Compound; Space group; Functional; Remark; Energy relative to the C2/m order [meV/atom]
triclinic ordered Sc0.5In0.5N; P-1; r2SCAN+rVV10; doubtful: it includes the strain energy of another functional's geometry; 0.832
orthorhombic ordered SrHf0.5Zr0.5O3; Pmna; DFT-PBE; doubtful: it includes the strain energy of another functional's geometry; 1.182
MgZnO2; P4/mmm; DFT-PBEsol; -; -0.590
monoclinic Y2Sc2InN5; Cm; DFT-PBEsol; -; -2.494